Calculated properties

| formula | space group | case | functional | remark | surface energy [J/m²] | expt. |
|---|---|---|---|---|---|---|
| In2AlP2Sb | Imm2 | (010) surface, 10.7 Å film | CHGNet 0.3.0 (machine-learned potential) | - | 0.23 | - |
| CsKO(110) surface | #216 | thickness t = 4.7 Å | DFT (LDA) | - | 0.21 | - |
| InAl2P3 | Cmc21 | (100) surface, 12.0 Å film | rev-vdW-DF2 | doubtful: it includes the strain energy of another functional's geometry | 0.97 | - |
| TiTaSi₂(100) surface | #71 | thickness t = 8.9 Å | PW91 | doubtful: it includes the strain energy of another functional's geometry | 1.96 | - |
| gallium(0001) surface | #166 | thickness t = 6.1 Å | DFT (r2SCAN) | - | 0.61 | Ga (Cmce): mean surface energy = 0.77 J/m² (293 K) |
| Y₂CH₂(11-20) surface | #164 | thickness t = 3.6 Å | DFT (r2SCAN) | doubtful: it includes the strain energy of another functional's geometry | 1.32 | - |
| Li4BaN2 | I41/amd | (110) surface, 4.1 Å film | DFT-PBE | doubtful: it includes the strain energy of another functional's geometry | 1.23 | - |
| In5P2AsSb2 | R3m | (11-20) surface, 4.4 Å film | DFT (r2SCAN) | - | 0.40 | - |
| NbMoAs₂(010) surface | #11 | thickness t = 3.5 Å | DFT-PBE | - | 1.16 | - |
| MgAl(001) surface | #227 | thickness t = 6.4 Å | DFT (LDA) | doubtful: it includes the strain energy of another functional's geometry | 0.96 | - |
| Ag₃Zn(111) surface | #221 | thickness t = 4.6 Å | vdW-DF | - | 0.77 | - |
| α-quartz SiO2 | P3221 | (0001) surface, 9.1 Å film | DFT-PBE | doubtful: it includes the strain energy of another functional's geometry | 2.22 | SiO2 (quartz, P3121): mean surface energy = 0.78 J/m² (powder) |
| PdNi(10-10) surface | #166 | thickness t = 6.1 Å | PW91 | doubtful: it includes the strain energy of another functional's geometry | 1.60 | - |
| Ga₂AlP₂As(010) surface | #8 | thickness t = 7.8 Å | DFT-PBEsol | - | 0.84 | - |
| Ag | Fm-3m | (111) surface, 16.4 Å film | MEAM (force field) | - | 0.83 | Ag (Fm-3m): mean surface energy = 1.14 J/m² (crystal-vapor) |
| TiAu₂(001) surface | #139 | thickness t = 16.9 Å | DFT-PBEsol | - | 1.96 | - |
| LiIn₂(0001) surface | #164 | thickness t = 14.4 Å | PBE+D3(BJ) | doubtful: it includes the strain energy of another functional's geometry | 0.82 | - |
| In₂GaP₃(100) surface | #119 | thickness t = 4.0 Å | RPBE | doubtful: it includes the strain energy of another functional's geometry | 0.39 | - |
| TiHfCN | R3m | (11-20) surface, 9.4 Å film | DFT-PBEsol | - | 3.42 | - |
| InAl₂AsSb₂(11-20) surface | #156 | thickness t = 6.6 Å | DFT-PBE | - | 0.45 | - |
| inverse Heusler Mn₂RuSi(110) surface | - | thickness t = 6.1 Å | DFT-PBEsol | doubtful | 2.83 | - |
| ordered PbS₀.₈Se₀.₂(100) surface | #71 | thickness t = 4.3 Å | DFT-PBE | - | 0.17 | - |
| V₂MnFe(110) surface | #123 | thickness t = 8.0 Å | BLYP | doubtful: it includes the strain energy of another functional's geometry | 2.19 | - |
| sodium bismuth sulfide(11-20) surface | #166 | thickness t = 12.2 Å | DFT (r2SCAN) | - | 0.46 | - |
| B2 MgPd(110) surface | - | thickness t = 9.0 Å | MACE-MPA-0 (machine-learned potential) | - | 1.07 | - |
| NaAg₄Br₅(100) surface | #12 | thickness t = 6.0 Å | PET-OMat-S (machine-learned potential) | - | 0.15 | - |
| AlBN2 | P3m1 | (11-20) surface, 5.7 Å film | PET-MAD-S 1.6+D3(BJ) (machine-learned potential) | - | 0.93 | - |
| IrPtAl₂(110) surface | #123 | thickness t = 4.1 Å | PET-OMAD-S (machine-learned potential) | - | 2.00 | - |
| rocksalt calcium sulfide(001) surface | #225 | thickness t = 11.3 Å | PET-MAD-S 1.6+D3(BJ) (machine-learned potential) | - | 0.66 | - |
| δ-titanium nitride(001) surface | - | thickness t = 10.6 Å | DFT-PBE | - | 1.22 | - |
| CeNi₂GaAs(100) surface | #107 | thickness t = 8.1 Å | MACE-MPA-0 (machine-learned potential) | - | 1.15 | - |
| AgCu₂Sn(010) surface | #11 | thickness t = 9.0 Å | DFT-PBEsol | doubtful: it includes the strain energy of another functional's geometry | 0.98 | - |